DFT results

Formula & Case & Theory & Remark & Result \\
\hline
hydroxylated (001) face of monoclinic-phase HfO2 bearing 7.6 bridging OH groups per square nanometer & Xe atom (no bond to the surface) of reacted XeF2 (split into Xe (with no bond to the surface) and 2 × F (on Hf)), coverage = 0.95/nm2 & PBEsol ΔSCF on r2SCAN+rVV10 geometries & its lab check passed, but had no case like this; other products may be lower & Xe 3d5/2 binding energy (referenced to the vacuum level of the adsorbate-free surface, calibrated to one measured line) 675.27 eV \\
NH-terminated TiN(111) (1 ML of NH on the sites of the next N layer) & Xe atom (no bond to the surface) of reacted XeF2 (split into Xe (with no bond to the surface) and 2 × F (on Ti)), coverage = 1.08/nm2 & r2SCAN ΔSCF on r2SCAN+rVV10 geometries & its lab check passed, but had no case like this; an idealized termination; other products may be lower; the hole is probably overscreened in this small cell & binding energy of the Xe 3d5/2 photoemission line (zero at the Fermi level, calibrated using one measured line) 671.83 eV \\